r2SCAN run on monoclinic AgPt2IrBa8 (space group P2/m) finished: 4d orbital population per Ag atom (occupied states) = 9.9, band center ε_4d − EF of occupied Ag states = -5.14 eV
r2SCAN+rVV10 run on KLiCeSe3 (space group P21/m) finished: 3p orbital population per K atom (occupied states) = 6.0, centre of gravity of the occupied K 3p states with respect to the top of the valence band = -12.91 eV, 5d orbital population per Ce atom (occupied states) = 2.2, 4f orbital population per Ce atom (occupied states) = 1.0, centre of gravity of the occupied Ce 4f states with respect to the top of the valence band = -0.58 eV, 4p orbital population per Se atom (occupied states) = 4.7
r2SCAN+rVV10 run on α-Ti(HPO4)2·H2O finished: 2p orbital population per O atom (occupied states) = 5.0, centre of gravity of the occupied O 2p states with respect to the top of the valence band = -2.83 eV
r2SCAN+U run on poitevinite (CuSO4·H2O) finished: 3d orbital population per Cu atom (occupied states) = 9.2, centre of gravity of the occupied Cu 3d states with respect to the top of the valence band = -3.13 eV, 1s orbital population per H atom (occupied states) = 0.4, centre of gravity of the occupied H 1s states with respect to the top of the valence band = -7.50 eV, 3p orbital population per S atom (occupied states) = 1.2, centre of gravity of the occupied S 3p states with respect to the top of the valence band = -6.26 eV
r2SCAN run on orthorhombic HgCuCsF6 (space group Imma) finished: 2p orbital population per F atom (occupied states) = 5.7, centre of gravity of the occupied F 2p states with respect to the top of the valence band = -2.66 eV
r2SCAN run on TiTa2Sn (space group Cmcm) finished: 5p orbital population per Sn atom (occupied states) = 3.1, band center ε_5p − EF of occupied Sn states = -2.89 eV
r2SCAN run on La2Pt3Ga4Sn (space group P-4m2) finished: 5p orbital population per Sn atom (occupied states) = 2.6, band center ε_5p − EF of occupied Sn states = -3.82 eV
r2SCAN+rVV10 run on monoclinic C4H8Cl2GeO2 (space group C2/c) finished: 4s orbital population per Ge atom (occupied states) = 1.8, centre of gravity of the occupied Ge 4s states with respect to the top of the valence band = -5.00 eV, 4p orbital population per Ge atom (occupied states) = 1.3, centre of gravity of the occupied Ge 4p states with respect to the top of the valence band = -2.61 eV, 1s orbital population per H atom (occupied states) = 0.7, centre of gravity of the occupied H 1s states with respect to the top of the valence band = -5.41 eV
r2SCAN run on orthorhombic Al5O3N3 (space group Pmm2) finished: 3p orbital population per Al atom (occupied states) = 0.8, centre of gravity of the occupied Al 3p states with respect to the top of the valence band = -3.51 eV, 2p orbital population per O atom (occupied states) = 5.2, centre of gravity of the occupied O 2p states with respect to the top of the valence band = -3.10 eV, 2p orbital population per N atom (occupied states) = 4.6, centre of gravity of the occupied N 2p states with respect to the top of the valence band = -2.53 eV
r2SCAN run on BaIn3 (space group Cmcm) finished: 5p orbital population per Ba atom (occupied states) = 5.9, band center ε_5p − EF of occupied Ba states = -14.19 eV, 5s orbital population per In atom (occupied states) = 1.3, band center ε_5s − EF of occupied In states = -5.44 eV, 5p orbital population per In atom (occupied states) = 2.2, band center ε_5p − EF of occupied In states = -2.72 eV
r2SCAN run on tetragonal Au2RhSc3 (space group P4/mmm) finished: 3d orbital population per Sc atom (occupied states) = 1.8, band center ε_3d − EF of occupied Sc states = -2.53 eV, 4d orbital population per Rh atom (occupied states) = 8.5, band center ε_4d − EF of occupied Rh states = -2.88 eV, 5d orbital population per Au atom (occupied states) = 9.6, band center ε_5d − EF of occupied Au states = -5.27 eV
r2SCAN run on Zr3Mn2Ga6 (space group Pmmn) finished: 4d orbital population per Zr atom (occupied states) = 3.2, band center ε_4d − EF of occupied Zr states = -2.10 eV, 3d orbital population per Mn atom (occupied states) = 5.6, band center ε_3d − EF of occupied Mn states = -2.84 eV, 4s orbital population per Ga atom (occupied states) = 1.1, band center ε_4s − EF of occupied Ga states = -6.72 eV
r2SCAN run on monoclinic WTiCe2N6 (space group P21/c) finished: 5d orbital population per Ce atom (occupied states) = 1.5, centre of gravity of the occupied Ce 5d states with respect to the top of the valence band = -3.42 eV, 4f orbital population per Ce atom (occupied states) = 1.0, centre of gravity of the occupied Ce 4f states with respect to the top of the valence band = -1.60 eV, 3d orbital population per Ti atom (occupied states) = 2.1, centre of gravity of the occupied Ti 3d states with respect to the top of the valence band = -3.31 eV
r2SCAN+rVV10 run on trigonal Bi3SCl7 (space group P3m1) finished: 6s orbital population per Bi atom (occupied states) = 2.0, centre of gravity of the occupied Bi 6s states with respect to the top of the valence band = -9.01 eV, 6p orbital population per Bi atom (occupied states) = 1.9, 3p orbital population per S atom (occupied states) = 4.6, centre of gravity of the occupied S 3p states with respect to the top of the valence band = -1.38 eV, 3p orbital population per Cl atom (occupied states) = 5.4
r2SCAN run on tetragonal AlAuTa (space group I4mm) finished: 5d orbital population per Ta atom (occupied states) = 4.2, band center ε_5d − EF of occupied Ta states = -2.60 eV, 5d orbital population per Au atom (occupied states) = 9.5, band center ε_5d − EF of occupied Au states = -5.96 eV, 3p orbital population per Al atom (occupied states) = 2.3, band center ε_3p − EF of occupied Al states = -4.58 eV
r2SCAN run on tetragonal Au4HfSc (space group P4/mmm) finished: 3d orbital population per Sc atom (occupied states) = 1.9, band center ε_3d − EF of occupied Sc states = -2.78 eV, 5d orbital population per Hf atom (occupied states) = 3.1, band center ε_5d − EF of occupied Hf states = -3.39 eV, 5d orbital population per Au atom (occupied states) = 9.6, band center ε_5d − EF of occupied Au states = -5.30 eV